First-principles data

Crystal	Space group	System	Theory	Remark	Critical engineering shear strain at the stress peak [%]
hexagonal tantalum nitride	P-6m2, no. 187	WC-type structure, in shear on (11-20) along [0001], other stresses relaxed	PBEsol	not checked against measurements; in r2SCAN an instability sets in before the peak	23
RhAl	Pm-3m	in shear on (110) along [1-11], other stresses relaxed	RPBE	not checked against measurements	28